Formula	Space group	Functional	Result
Zr6MoAu	I4/mmm	r2SCAN meta-GGA	maximum ρλ over the transport axes 17.9 ×10⁻¹⁶ Ω m²
Mg2Pt3Ga	No. 166	r2SCAN meta-GGA	maximum ρλ over the transport axes 28.3 ×10⁻¹⁶ Ω m²
Ta3SiN	No. 63	r2SCAN meta-GGA	maximum ρλ over the transport axes 36.3 ×10⁻¹⁶ Ω m²
ScGa5Al	No. 123	r2SCAN meta-GGA	maximum ρλ over the transport axes 11.1 ×10⁻¹⁶ Ω m²
Y2Nb2Ge2C	No. 139	r2SCAN meta-GGA	maximum ρλ over the transport axes 24.7 ×10⁻¹⁶ Ω m²; transport spin polarization Pt 7 %
V5W2Al	No. 139	r2SCAN meta-GGA	maximum ρλ over the transport axes 10.7 ×10⁻¹⁶ Ω m²
TlCuMnTe2Se	No. 11	r2SCAN+rVV10	maximum ρλ over the transport axes 50.5 ×10⁻¹⁶ Ω m²; transport spin polarization Pt 59 %
Mg4Ag5	No. 71	r2SCAN meta-GGA	maximum ρλ over the transport axes 11.7 ×10⁻¹⁶ Ω m²